Computed values

PBEsol on r2SCAN+rVV10 geometries run on polar orthorhombic Hf0.5Zr0.5O2(111) thin film (space group Pca2_1) with platinum (111) top and bottom electrodes shorted together, 6 cation planes thick, ordered alloy, fcc Pt strained to fit the film, abrupt single-domain model, polarization counted from cubic fluorite, with Y in place of all the outermost cations and 1/2 O removed for each outermost cation at its top interface, polarized away from the top interface (remark: not checked against measurements; an electrode reconstructed in the reference capacitor) finished: shift in the top-electrode electron injection barrier, referenced to the stoichiometric interface = 0.92 eV
PBEsol on r2SCAN+rVV10 geometries run on zero-bias MIM junction of FE HfO2(001) (Pca2_1) with Mo(110) on both sides, 8 cation planes thick, bcc Mo strained to fit the film, abrupt single-domain model, polarization counted from cubic fluorite, with 1 O added for each outermost cation at its top interface, polarized toward the top interface (remark: not checked against measurements) finished: shift in the top-electrode electron injection barrier, referenced to the stoichiometric interface = -0.45 eV
LDA on r2SCAN+rVV10 geometries run on a shorted capacitor of polar (Pca21) Hf0.5Zr0.5O2 (111) between Ir(111) electrodes, 6 cation planes thick, ordered alloy, fcc Ir strained to fit the film, abrupt single-domain model, polarization counted from cubic fluorite, with 1/2 O added and 1/2 H added for each outermost cation at its top interface, polarized away from the top interface (remark: not checked against measurements) finished: shift in the top-electrode electron injection barrier, referenced to the stoichiometric interface = 0.39 eV
r2SCAN+rVV10 run on ferroelectric o-phase (Pca21) Hf0.5Zr0.5O2 (001) layer between two grounded N-terminated TiN (111) contacts, 8 cation planes thick, ordered alloy, rock-salt TiN strained to fit the film, abrupt single-domain model, polarization counted from cubic fluorite, with 1/2 O added and 1/2 H added for each outermost cation at its top interface, polarized away from the top interface (remark: not checked against measurements; an electrode reconstructed; an electrode reconstructed in the reference capacitor) finished: shift in the top-electrode electron injection barrier, referenced to the stoichiometric interface = 0.56 eV